formula; symmetry; theory; change of the gap with temperature near 300 K at a fixed lattice, with r2SCAN's phonons [meV/K]
ZnNiF6 (zinc nickel fluoride); R-3, #148; r²SCAN; -0.855